With HISS, we obtain for an Al vacancy near the interface of pseudomorphic Al0.25Ga0.75N on GaN(0001) (6.1 Å into the Al0.25Ga0.75N from interface 2, the N face, (000-1), of GaN against Al0.25Ga0.75N, at a site bonded to 4 N) (remark: one site in one model; a metastable level in HSE06; the defect moves or rebonds away from this site; the same calculation in HSE06 missed its lab check) an Et − Ev (+3/+2), GaN of 1.55 eV. With DFT (r2SCAN), we obtain for an N vacancy near the interface of Si3N4 on polar GaN surfaces (6.0 Å into the GaN from interface 2, the N face, (000-1), of GaN against Si3N4, at a site bonded to 4 Ga) (remark: one site in one model; the same calculation in HSE06 missed its lab check) an Et − Ev (+1/0), GaN of 2.30 eV. Calculations on a Ga vacancy with added 2 H near the interface of SiO2 on the polar faces of GaN (3.3 Å into the GaN from interface 1, the Ga face, (0001), of GaN against SiO2) with hybrid DFT (HSE06) (remark: one site in one model; this method missed its lab check) yield an Et − Ev (0/-1), GaN of 0.89 eV. With hybrid DFT (HSE06), we obtain for an Al vacancy near the heterointerface of Al0.5Ga0.5N grown pseudomorphically on GaN(0001) (6.0 Å into the Al0.5Ga0.5N from interface 2, the N face, (000-1), of GaN against Al0.5Ga0.5N, at a site bonded to 4 N) (remark: one site in one model; a metastable level; the defect moves or rebonds away from this site; a broken-symmetry spin state; this method missed its lab check) an Et − Ev (+2/+1), GaN of 0.63 eV, a trap depth below the GaN conduction band edge, +2/+1 transition of 2.58 eV, an Et − Ev (+2/+1), Al0.5Ga0.5N of 1.10 eV and a trap depth below the Al0.5Ga0.5N conduction band edge, +2/+1 transition of 3.05 eV.